Computed values

1. indium gallium zinc oxide (InGaZnO4) (P2/m, monoclinic), F_i center, Ga and Zn ordered in rows, charge 0, spin 1/2, about Cs symmetry, nucleus: O with 2 Ga at 1.81 to 2.00 Å, with the most spin: DD-PBE0 on HSE06 geometries Fermi contact hyperfine coupling a_iso of ¹⁷O -32.6 MHz, ¹⁷O dipolar hyperfine coupling T (A∥ = a_iso + 2T) -92.7 MHz, ¹⁷O quadrupolar coupling constant C_Q -8.59 MHz, local spin population from Voronoi analysis 0.566 electrons
2. strontium-doped monoclinic ZrO2 (P21/c) with a dopant cation fraction of 6.25%, compensating oxygen vacancies at a site fraction of 3.12% and the dopants filling neighboring cation planes one by one along the polar phase's c direction, variable-cell relaxation to zero stress, Zr30Sr2O62 supercell: DFT-r2SCAN (remark: not checked against measurements) energy referenced to the polar Pca21 structure -35.8 meV per formula unit
3. step in which adsorbed Ir(CH2CHCH2)3 and adsorbed H react to give adsorbed Ir(CH2CHCH2)2 and adsorbed CH3CHCH2 on Ir(211): optB88-vdW//rev-vdW-DF2 (remark: the same calculation in rev-vdW-DF2 missed its lab check; a much lower path may exist; only an estimate, as no saddle converged) E_TS − E_IS, with the reactants adsorbed separately as the initial state 1.72 eV
4. a single Ta adatom on Al(111): r2SCAN+rVV10 nearest-neighbor Al distance at the saddle point of the minimum-barrier hop 2.40 Å, saddle-point height over the outermost atom of the clean surface, lowest-energy hopping path 1.61 Å, absolute Hirshfeld spin moment of the adatom at the saddle point of the easiest hop 0.89 μB
5. intermediate in the gas-phase exchange of ligands between In(CH3)3 and Al(CH3)2Cl to give In(CH3)2Cl and Al(CH3)3, singlet, both breaking and forming bonds present: ωB97M-V//ωB97X-D3(BJ) (remark: not checked against measurements) H_rel (298 K, separated reactants as zero) -81.7 kJ/mol
6. m-hafnium dioxide, (Si_Hf–O_i) defect complex, charge +1, spin 1/2, about C1 symmetry, nucleus: O with 4 Hf at 2.12 to 2.24 Å, 3.58 Å from the atom with the most spin: DFT-HSE06 Fermi contact hyperfine coupling a_iso of ¹⁷O -4.79 MHz, ¹⁷O dipolar hyperfine coupling T (A∥ = a_iso + 2T) -3.17 MHz, ¹⁷O quadrupolar coupling constant C_Q -0.74 MHz, asymmetry of the EFG tensor 0.60, local spin population from Voronoi analysis 0.017 electrons, net s-electron spin within the atom's projector augmented-wave sphere 0.001 electrons
7. α-aluminium oxide, Hf_Al center, charge state +1: DFT-r2SCAN smallest eigenvalue of the on-site force-constant matrix of Hf 28.1 eV/Å², on-site force constant of Hf along the intermediate principal axis 36.4 eV/Å², on-site spring constant k_max of hafnium in the direction of greatest stiffness 36.4 eV/Å²
8. α-Ta2C (P-3m1): RPBE//rev-vdW-DF2 (remark: not checked against measurements) heat of formation at 298 K from harmonic phonons -0.625 eV atom⁻¹
9. amorphous SiO2 with 4.1 OH/nm², reaction O-H* + MoO2Cl2 → O-MoO2Cl* + HCl at a full inhibitor layer of benzotriazole (bound by benzotriazole + OH* → C6H4N3* + H2O; 2.1 per nm²), supercell area 1.45 nm², p_gas = 10 Pa: transition-state theory on optB88-vdW//r2SCAN+rVV10 (remark: not checked against measurements; one patch of a glass that a learned potential made; the slab has a lower form; with estimated vibrations) log10 of net reaction events per site per second at 250 °C, disregarding competing reactions -1.9, log10 of net reaction events per site per second at 400 °C, disregarding competing reactions -1.5, log10 of net reaction events per site per second at 550 °C, disregarding competing reactions -1.3
10. the gas-phase dissociation ReO2Me⁺ → ReO2⁺ + CH3: ωB97M-V//ωB97X-D3(BJ) (remark: not checked against measurements; a ground state's spin is unsure) ΔE of dissociation at 0 K 3.74 eV
11. Li2PdGa (F-43m, cubic): r2SCAN with spin–orbit coupling (remark: not checked against measurements) ρ₀λ product (constant mean free path approximation) 8.31 ×10⁻¹⁶ Ω m²
12. Rh(Me-amd) adsorbed on Si-terminated MnP-type RhSi(011) (axes b < a < c), Me-amd: N,N'-dimethylacetamidinate: rev-vdW-DF2 d(Rh_ads–Si_surf), shortest 2.28 Å, shortest bond from adsorbate Rh to surface Rh 2.67 Å, d(N_ads–Si_surf), shortest 1.82 Å, intra-adsorbate Rh–N bond length 2.10 Å, maximum C-N bond length within the adsorbate 1.47 Å, d_C–C of the adsorbed species 1.51 Å
13. gas-phase dissociative ionization e⁻ + AlMe3(NH3) → AlMe2(NH3) + CH3⁺ + 2 e⁻: CCSD(T)//ωB97X-D3(BJ) (remark: not checked against measurements) thermochemical threshold at 0 K 13.47 eV
14. Re substituting for Mo at the Σ9 (114)[1-10] symmetric tilt grain boundary in bcc Mo, 0.21 nm² of boundary per Re atom, tensile test along the boundary normal at T = 0 K, in-plane lattice constants held fixed, 36-site bicrystal, shortest in-plane dimension 4.5 Å, boundary separation 14 Å, zero strain at the length of the solute-free bicrystal: DFT-r2SCAN distance between the Mo-Mo neighbours that the load stretches most (at 0% strain) 3.11 Å, maximum void radius under 0% tensile strain, atomic radii not subtracted 2.1 Å
15. gaseous Ti(SiCl3)CpCl2: ωB97X-D3(BJ) permanent dipole moment 5.39 D
16. gas-phase dissociative ionization e⁻ + GeMe2I2 → GeMe2I⁺ + I + 2 e⁻: PBE0-D3(BJ)//ωB97X-D3(BJ) (remark: not checked against measurements) thermochemical threshold at 0 K 9.69 eV
17. ZnEt2 adsorbed on hydroxylated bixbyite Y2O3(111), with 3.1 bridging OH per nm², molecularly adsorbed at 0.52 per nm²: r2SCAN+rVV10 substrate deformation energy E_def,sub 0.23 eV, E_def(adsorbate) 0.49 eV, interaction energy between the deformed adsorbate and the deformed surface -2.18 eV, nonlocal correlation contribution to the adsorption energy (dispersion) -0.49 eV
18. O vacancy near the interface of SiO2 on polar GaN surfaces, SiO2/GaN interface #1 (Ga-polar, (0001)), 4.4 Å on the amorphous SiO2 side, bonded to 2 Si, E_F at the valence-band top of GaN, O2 molecules as reference: DFT-r2SCAN (remark: one site in one model; a nearby site is lower; a lower state of another sort isn't counted; not checked against measurements) E_form(q = +1) 5.03 eV
19. interstitial carbon at the asymmetric 35.4° Σ27 grain boundary (1 -4 1)/(-11 -4 5) in face-centred cubic copper, site no. 22 of 65 in order of increasing energy from a machine-learning potential, 1.23 solutes per nm²: RPBE (remark: not checked against measurements) segregation energy relative to the most stable bulk Cu site (negative = bound) -0.47 eV
20. gaseous WFCl, name: chlorofluorotungsten: ωB97M-V without VV10//ωB97X-D3(BJ) (remark: not checked against measurements; a ground state's spin is unsure) average static electronic dipole polarizability 9.14 Å^3
21. gaseous PBr3, name: phosphorus tribromide: ωB97M-V//ωB97X-D3(BJ) cation relaxation energy (E_relaxed − E_neutral geometry) -0.54 eV, change in anion energy upon geometry optimization from the neutral structure -1.35 eV
22. chd adsorbed on Si-terminated C54-TiSi2(111), chd: 1,3-cyclohexadiene: optB88-vdW//rev-vdW-DF2 (remark: the same calculation in rev-vdW-DF2 missed its lab check) E_ad (negative = bound) -0.88 eV, formation energy ΔE_f with respect to gaseous CH4 and H2 5.62 eV
23. polar orthorhombic (Pca21) ZrO2 with Te on 6.25% of the cation sites, stress-free, one quasi-random Zr30Te2O64 cell, uniform polarization reversal with the polar and spacer layers swapping roles: DFT-r2SCAN (remark: not checked against measurements) energy offset of the reversed-polarization state from the starting state, without dopant migration 0.0 meV per formula unit, ½ΔP on switching, c-axis component 47.7 μC cm⁻²
24. O interstitial in amorphous In-Ga-Zn-O (In:Ga:Zn = 4:1:1), at a site where it rests at charge 0 as a peroxide ion, with O bonded to In at 2.12 Å, Ga at 2.18 Å, and O bonded to Zn at 1.97 Å, In at 2.12 Å, Fermi level at the conduction band minimum, against ½O2: DFT-HSE06 (remark: a learned potential made the glass; not checked against measurements, and a related check on crystals missed; one site in one model; includes a lasting rearrangement of the glass) E_form, charge state 0 0.99 eV, E_form, charge state -2 -1.20 eV
25. bare β-Si3N4(0001), Cl atom (in ClH2Si; bonded to Si, and to Si of the surface) of reacted SiH2Cl2 (split into ClH2Si (on N and Si) and Cl (on Si)), coverage 0.67 per nm²: HSE06 ΔSCF on r2SCAN+rVV10 geometries (remark: its lab check passed, but had no case like this; the surface is metastable, as it has a lower form; other products may be lower) Cl 2p3/2 binding energy (referenced to the vacuum level of the adsorbate-free surface, calibrated to one measured line) 206.53 eV
26. dissociation of adsorbed H2O into adsorbed OH and H on O-covered, Si-terminated tetragonal MoSi2(112) (12.1 O nm⁻²), lateral cell area: 1.24 nm²: harmonic transition-state theory on optB88-vdW//rev-vdW-DF2 (remark: the same calculation in rev-vdW-DF2 missed its lab check on clean surfaces' barriers; the layer has a lower arrangement that the search missed; the surface itself rearranges; may include a further rebuilding of the surface; any barrier to entering the layer is left out) log₁₀ of the reaction probability per gas-surface collision at 300 °C, without blocking by the layer 0.0
27. wurtzite indium mononitride (P6_3mc, hexagonal), H_i center, charge state +1: DFT-PBEsol (remark: from a small supercell, whose images affect the defect strongly; the host's gap nearly or wholly closes in this functional; rough, as an atom is too loosely held to be harmonic) smallest eigenvalue of the on-site force-constant matrix of H 2.4 eV/Å², on-site force constant of H along the intermediate principal axis 2.5 eV/Å², on-site spring constant k_max of hydrogen in the direction of greatest stiffness 33.0 eV/Å²
28. bare Ru(0001), reaction HfCp(NMe2)3 → C11H22HfN3* + H* (by C-H scission; HfCp(NMe2)3 = (cyclopentadienyl)tris(dimethylamido)hafnium) at a full inhibitor layer of ethanol (bound by EtOH → C2H5O* + ½ H2; 5.7 per nm²), less one molecule per cell,, 1.57 nm² cell, gas at 10 Pa: transition-state theory on r2SCAN+rVV10 (remark: not checked against measurements; an unconfirmed saddle; the inhibitors move aside, over an unknown barrier; with estimated vibrations) log10 of the first-order pre-exponential factor for reaction of the adsorbed species in s⁻¹ at 250 °C 8.4, log10 of the rate constant from the adsorbed state in s⁻¹ at 250 °C 1.7
29. 4-layer MoS2 van der Waals homostructure in AbA-CaC-AcA-CaC registry, stacking sequence read from the bottom up, capital letters denote anions: rev-vdW-DF2 (remark: not checked against measurements) a (constrained to the monolayer lattice constant a_ML) 3.163 Å, interlayer binding energy per van der Waals gap 22.73 meV/Å^2, ΔV (top vacuum − bottom vacuum) 63.0 mV, 2D polarization P_z (+z upward, normal to the layers) 0.558 pC/m
30. one N atom replacing one O atom in amorphous Ga-Zn oxide (Ga:Zn atomic ratio 1:5), site: O, original bonds: Zn 1.89/1.94/1.96/2.19 Å, Fermi level: CBM, reference states: ½N2 and ½O2: HSE06 (relaxed in HSE06) (remark: a learned potential made the glass; not checked against measurements, and a related check on crystals missed; one site in one model) E_form, charge state +1 5.31 eV, E_form, charge state 0 4.43 eV, E_form, charge state -1 3.55 eV
31. bare W(110), O atom (bonded to H and C, and to W of the surface) of intact adsorbed acetic acid, coverage 0.88 per nm²: r2SCAN on r2SCAN+rVV10 geometries (remark: at best metastable, as a reacted form is lower) Bader charge on O in the ground state -1.23 e, Bader charge of O with the core hole (hole charge included) -0.82 e, gain in QTAIM electron population of the adsorbate due to the core hole (exaggerates the charge transfer) 0.52
32. ruthenium replacing one aluminum atom in the outermost layer of the (110) surface of IrAl terminated by aluminum and iridium: BEEF-vdW on rescaled rev-vdW-DF2 geometries (remark: the same calculation in rev-vdW-DF2 missed its lab check on pure metals) substitution energy E_sub (Ru on the Al site, elemental solid reference states) 3.11 eV, impurity segregation energy, E(this site) − E(same site type 4.4 Å deep) -0.86 eV